Simulation summary

* orthorhombic LiTl$_{2}$VO$_{4}$ (Cmc2$_{1}$): r²SCAN+rVV10 net magnetic moment μ 0.00 μB/atom
* tetragonal YCu$_{4}$Al$_{8}$ (I4/mmm): r²SCAN net magnetic moment μ 0.00 μB/atom